r²SCAN+rVV10 gives a neutral Sb vacancy in orthorhombic Sb2Se3 (Pnma) (site 4c at 0.03 0.25 0.17, Sb-rich) a defect formation energy (no ionic relaxation) of 3.25 eV and a net magnetic moment change Δμ of 1 μB.
r²SCAN+rVV10 with HSE06 band edges predicts that a native calcium interstitial (Ca(i)) in anti-Ruddlesden–Popper Ca4Bi2O (remark: further charges may be stable) has a charge-state transition level (2+/1+) referenced to the VBM of 1.40 eV, a charge-state transition level (2+/1+) under the CBM of 0.02 eV, a charge-state transition level (1+/0) referenced to the VBM of 1.42 eV and a charge-state transition level (1+/0) under the CBM of 0.01 eV.
HSE06 hybrid DFT predicts that Ca2SeCl2 (R-3m, rhombohedral) has a computed Eg (1L) of 4.41 eV.
r²SCAN with HSE06 band edges gives interstitial hydrogen (H(i)) in KBOF2 (P21/c, monoclinic) (in the growth that favours it most) a formation energy at the VBM for charge state +1 of -2.08 eV, a formation energy at the VBM for charge state 0 of 3.16 eV and a formation energy at the VBM for charge state -1 of 7.29 eV.